Calculated properties

Crystal, Functional, Remark, Film's out-of-plane static permittivity
Fd-3m MgAl2O4(100) on Fm-3m Cu(100), r2SCAN+rVV10, this method missed its lab check, 7.97